Computed values

## gaseous Rh(CH2CHCH2)(CO)2, 10 Pa in 100 Pa of N2
unimolecular rate theory on ωB97M-V//PBE0-D3(BJ) results
remark: this method missed its lab check on main-group rates
upper bound on the total one-step unimolecular decomposition rate constant, as log10(k/s⁻¹), at 100 °C: -6.5
upper bound on the total one-step unimolecular decomposition rate constant, as log10(k/s⁻¹), at 200 °C: -1.3
upper bound on the total one-step unimolecular decomposition rate constant, as log10(k/s⁻¹), at 300 °C: 1.8
upper bound on the total one-step unimolecular decomposition rate constant, as log10(k/s⁻¹), at 400 °C: 3.7
temperature at which the upper bound on the total single-step unimolecular decomposition rate constant reaches 0.01 s⁻¹: 185 °C

## gaseous Ni(CH2CHCH2)2, 10 Pa in 100 Pa of N2
unimolecular rate theory on CCSD(T)//PBE0-D3(BJ) results
remark: the same calculation in ωB97M-V missed its lab check on main-group rates; the fastest channel needs a change of spin, so may be far slower; a large T1 diagnostic
upper bound on the total one-step unimolecular decomposition rate constant, as log10(k/s⁻¹), at 100 °C: -28.1
upper bound on the total one-step unimolecular decomposition rate constant, as log10(k/s⁻¹), at 200 °C: -18.4
upper bound on the total one-step unimolecular decomposition rate constant, as log10(k/s⁻¹), at 300 °C: -12.1
upper bound on the total one-step unimolecular decomposition rate constant, as log10(k/s⁻¹), at 400 °C: -7.7
temperature at which the upper bound on the total single-step unimolecular decomposition rate constant reaches 0.01 s⁻¹: 590 °C

## gaseous CH2CHC(O)CHCHCCH, 10 Pa in 100 Pa of N2
unimolecular rate theory on ωB97M(2)//PBE0-D3(BJ) results
remark: the same calculation in ωB97M-V missed its lab check on main-group rates; faster routes may be missing
upper bound on the total one-step unimolecular decomposition rate constant, as log10(k/s⁻¹), at 100 °C: -31.9
upper bound on the total one-step unimolecular decomposition rate constant, as log10(k/s⁻¹), at 200 °C: -20.9
upper bound on the total one-step unimolecular decomposition rate constant, as log10(k/s⁻¹), at 300 °C: -13.7
upper bound on the total one-step unimolecular decomposition rate constant, as log10(k/s⁻¹), at 400 °C: -8.7
temperature at which the upper bound on the total single-step unimolecular decomposition rate constant reaches 0.01 s⁻¹: 600 °C

## gaseous MoOBr2, 10 Pa in 100 Pa of N2
unimolecular rate theory on PBE0-D3(BJ) results
remark: the same calculation in ωB97M-V missed its lab check on main-group rates
upper bound on the total one-step unimolecular decomposition rate constant, as log10(k/s⁻¹), at 100 °C: -37.4
upper bound on the total one-step unimolecular decomposition rate constant, as log10(k/s⁻¹), at 200 °C: -26.9
upper bound on the total one-step unimolecular decomposition rate constant, as log10(k/s⁻¹), at 300 °C: -20.1
upper bound on the total one-step unimolecular decomposition rate constant, as log10(k/s⁻¹), at 400 °C: -15.4

## gaseous WOCl3, 10 Pa in 100 Pa of N2
unimolecular rate theory on r2SCAN-D4//PBE0-D3(BJ) results
remark: the same calculation in ωB97M-V missed its lab check on main-group rates; a ground state's spin is unsure
upper bound on the total one-step unimolecular decomposition rate constant, as log10(k/s⁻¹), at 100 °C: -36.2
upper bound on the total one-step unimolecular decomposition rate constant, as log10(k/s⁻¹), at 200 °C: -25.2
upper bound on the total one-step unimolecular decomposition rate constant, as log10(k/s⁻¹), at 300 °C: -18.2
upper bound on the total one-step unimolecular decomposition rate constant, as log10(k/s⁻¹), at 400 °C: -13.4

## gaseous CH2CHCCH, 10 Pa in 100 Pa of N2
unimolecular rate theory on PBE0-D3(BJ) results
remark: the same calculation in ωB97M-V missed its lab check on main-group rates; faster routes may be missing
upper bound on the total one-step unimolecular decomposition rate constant, as log10(k/s⁻¹), at 100 °C: -37.9
upper bound on the total one-step unimolecular decomposition rate constant, as log10(k/s⁻¹), at 200 °C: -26.3
upper bound on the total one-step unimolecular decomposition rate constant, as log10(k/s⁻¹), at 300 °C: -18.7
upper bound on the total one-step unimolecular decomposition rate constant, as log10(k/s⁻¹), at 400 °C: -13.4

## gaseous Ir(hfac)(CO)2, 10 Pa in 100 Pa of N2, hfac: hexafluoroacetylacetonate
unimolecular rate theory on r2SCAN-D4//PBE0-D3(BJ) results
remark: the same calculation in ωB97M-V missed its lab check on main-group rates
upper bound on the total one-step unimolecular decomposition rate constant, as log10(k/s⁻¹), at 100 °C: -19.3
upper bound on the total one-step unimolecular decomposition rate constant, as log10(k/s⁻¹), at 200 °C: -12.3
upper bound on the total one-step unimolecular decomposition rate constant, as log10(k/s⁻¹), at 300 °C: -7.7
upper bound on the total one-step unimolecular decomposition rate constant, as log10(k/s⁻¹), at 400 °C: -4.5
temperature at which the upper bound on the total single-step unimolecular decomposition rate constant reaches 0.01 s⁻¹: 495 °C

## gaseous SiCl3N(CH3)2, 10 Pa in 100 Pa of N2
unimolecular rate theory on r2SCAN-D4//PBE0-D3(BJ) results
remark: the same calculation in ωB97M-V missed its lab check on main-group rates
upper bound on the total one-step unimolecular decomposition rate constant, as log10(k/s⁻¹), at 100 °C: -25.9
upper bound on the total one-step unimolecular decomposition rate constant, as log10(k/s⁻¹), at 200 °C: -16.3
upper bound on the total one-step unimolecular decomposition rate constant, as log10(k/s⁻¹), at 300 °C: -10.0
upper bound on the total one-step unimolecular decomposition rate constant, as log10(k/s⁻¹), at 400 °C: -5.6
temperature at which the upper bound on the total single-step unimolecular decomposition rate constant reaches 0.01 s⁻¹: 515 °C